DFT results

According to ωB97X-D3(BJ), the product complex of the gas-phase protolysis Cu(Me-amd) + HI → CuI + HMe-amd (singlet; HMe-amd: N,N'-dimethylacetamidine, Me-amd: N,N'-dimethylacetamidinate) has an interatomic distance R(Cu-N) for the bond cleaved during the reaction of 1.93 Å, a Mayer bond order of the reaction's scissile Cu–N bond of 0.58, an interatomic distance R(H-I) for the bond cleaved during the reaction of 6.21 Å, a Mayer bond order of the reaction's scissile H–I bond of 0.00, a copper–iodine distance for the bond that the reaction forms of 2.39 Å and a bond order (Mayer) of the Cu–I bond formed on going from reactants to products of 0.99.
According to PBE0-D3(BJ), gaseous Cu(nacnac)(CO) (nacnac: N,N'-dimethyl-2,4-pentanediiminato) has a R(Cu-N), central atom-ligand of 1.914 Å, a R(Cu-C), central atom-ligand of 1.768 Å, an intrinsic atomic orbital charge on the central Cu of 0.84 e and a Bader charge of the central Cu atom of 0.70 e.
At the ωB97X-D3(BJ) level, the gas-phase ligand exchange Cu(Me-amd) + AlH3 → CuH + AlH2(Me-amd) (Me-amd: N,N'-dimethylacetamidinate) shows a R_Cu–N (reacting bond in reactant 1) of 2.03 Å, a Mayer bond order in reactant 1 of the Cu–N bond involved in the reaction of 0.94, a Cu Hirshfeld charge (first reactant) of 0.38 e, a separation between the Al and H atoms of the second reactant's reacting bond of 1.59 Å, a Mayer bond order in reactant 2 of the Al–H bond involved in the reaction of 0.95 and a Hirshfeld (stockholder) charge of aluminum in the second reactant of 0.49 e.
According to PBE0-D3(BJ), gaseous [Cu(NMe2)]2 has a R(Cu-N), central atom-ligand of 1.990 Å, an intrinsic atomic orbital charge on the central Cu of 0.54 e, a Bader charge of the central Cu atom of 0.48 e and a M···M distance (M = central atom) of 2.268 Å.
At the ωB97X-D3(BJ) level, an intermediate of the gas-phase ligand exchange Cu(Me-amd) + Zn(C2H5)2 → Cu(C2H5) + Zn(Me-amd)(C2H5) (singlet, with both the old and the new bonds; Me-amd: N,N'-dimethylacetamidinate) shows an interatomic distance R(Cu-N) for the bond cleaved during the reaction of 1.90 Å, a Mayer bond order of the reaction's scissile Cu–N bond of 0.64, an interatomic distance R(Zn-C) for the bond cleaved during the reaction of 2.40 Å, a Mayer bond order of the reaction's scissile Zn–C bond of 0.33, a copper–carbon distance for the bond that the reaction forms of 1.96 Å and a bond order (Mayer) of the Cu–C bond formed on going from reactants to products of 0.73.
According to ωB97X-D3(BJ), the gas-phase ligand exchange CuI + SiH3N(CH3)2 → Cu(N(CH3)2) + SiH3I has a d(Cu–N) of the new bond in the first product of 1.83 Å, a Cu–N Mayer bond order in the first product (new bond) of 0.94, a Hirshfeld charge q(Cu) in the first product of 0.36 e, a Si-I bond length in the second product (bond formed by the reaction) of 2.42 Å, a Mayer bond order of the second product's new silicon–iodine bond of 1.14 and a Si Hirshfeld charge (product 2) of 0.28 e.
According to ωB97X-D3(BJ), gaseous Cu(nacnac)(PH3)⁺ (doublet, cation of: (N,N'-dimethyl-2,4-pentanediiminato)(phosphine)copper) has a Cu–N distance (center to ligand) of 2.007 Å, an internuclear separation R(Cu–P) of 2.199 Å, a bond angle ∠(N–Cu–N) of 98 degrees and a N-Cu-P bond angle of 131 degrees.
At the PBE0-D3(BJ) level, gaseous Cu(nacnac)2 (nacnac: N,N'-dimethyl-2,4-pentanediiminato) shows a R(Cu-N), central atom-ligand of 1.953 Å, an intrinsic atomic orbital charge on the central Cu of 1.20 e and a Bader charge of the central Cu atom of 1.07 e.
According to ωB97X-D3(BJ), the product complex of the gas-phase silylation Cu(dmap)2 + SiH4 → Cu(SiH3)(dmap) + Hdmap (doublet; Hdmap: 1-dimethylamino-2-propanol, dmap: 1-dimethylamino-2-propoxide) has an interatomic distance R(Cu-N) for the bond cleaved during the reaction of 2.17 Å, a Mayer bond order of the reaction's scissile Cu–N bond of 0.37, an interatomic distance R(H-Si) for the bond cleaved during the reaction of 2.79 Å, a Mayer bond order of the reaction's scissile H–Si bond of 0.04, a copper–silicon distance for the bond that the reaction forms of 2.35 Å and a bond order (Mayer) of the Cu–Si bond formed on going from reactants to products of 0.90.
According to ωB97X-D3(BJ), the reactant complex of the gas-phase protolysis Cu(iPr-amd) + CH3OH → Cu(CH3O) + HiPr-amd (singlet; HiPr-amd: N,N'-diisopropylacetamidine, iPr-amd: N,N'-diisopropylacetamidinate) has an interatomic distance R(Cu-N) for the bond cleaved during the reaction of 1.90 Å, a Mayer bond order of the reaction's scissile Cu–N bond of 0.69, an interatomic distance R(H-O) for the bond cleaved during the reaction of 1.08 Å, a Mayer bond order of the reaction's scissile H–O bond of 0.73, a copper–oxygen distance for the bond that the reaction forms of 1.98 Å and a bond order (Mayer) of the Cu–O bond formed on going from reactants to products of 0.43.
According to ωB97X-D3(BJ), the gas-phase ligand exchange Cu(Me-amd) + SiH2Cl2 → CuCl + SiH2ClN(C(CH3)(NCH3))(CH3) (Me-amd: N,N'-dimethylacetamidinate) has a R_Cu–N (reacting bond in reactant 1) of 2.03 Å, a Mayer bond order in reactant 1 of the Cu–N bond involved in the reaction of 0.94, a Cu Hirshfeld charge (first reactant) of 0.38 e, a separation between the Si and Cl atoms of the second reactant's reacting bond of 2.04 Å, a Mayer bond order in reactant 2 of the Si–Cl bond involved in the reaction of 1.18 and a Hirshfeld (stockholder) charge of silicon in the second reactant of 0.35 e.
According to ωB97X-D3(BJ), the reactant complex of the gas-phase ligand exchange Cu(Me-amd) + BH3 → CuH + BH2N(C(CH3)(NCH3))(CH3) (singlet; Me-amd: N,N'-dimethylacetamidinate) has an interatomic distance R(Cu-N) for the bond cleaved during the reaction of 1.94 Å, a Mayer bond order of the reaction's scissile Cu–N bond of 1.05, an interatomic distance R(B-H) for the bond cleaved during the reaction of 1.31 Å, a Mayer bond order of the reaction's scissile B–H bond of 0.55, a copper–hydrogen distance for the bond that the reaction forms of 1.62 Å and a bond order (Mayer) of the Cu–H bond formed on going from reactants to products of 0.40.
According to ωB97X-D3(BJ), the product complex of the gas-phase protolysis Cu(Me-amd) + HCOOH → Cu(HCOO) + HMe-amd (singlet; HMe-amd: N,N'-dimethylacetamidine, Me-amd: N,N'-dimethylacetamidinate) has an interatomic distance R(Cu-N) for the bond cleaved during the reaction of 1.90 Å, a Mayer bond order of the reaction's scissile Cu–N bond of 0.66, an interatomic distance R(H-O) for the bond cleaved during the reaction of 1.88 Å, a Mayer bond order of the reaction's scissile H–O bond of 0.14, a copper–oxygen distance for the bond that the reaction forms of 1.89 Å and a bond order (Mayer) of the Cu–O bond formed on going from reactants to products of 0.68.
At the PBE0-D3(BJ) level, gaseous [Cu(NH2)]2 shows a R(Cu-N), central atom-ligand of 1.973 Å, an intrinsic atomic orbital charge on the central Cu of 0.56 e, a Bader charge of the central Cu atom of 0.50 e and a M···M distance (M = central atom) of 2.287 Å.
According to ωB97X-D3(BJ), gaseous Cu(NEt2)⁺ (doublet, cation of: (diethylamido)copper) has an internuclear separation R(Cu–N) of 1.894 Å.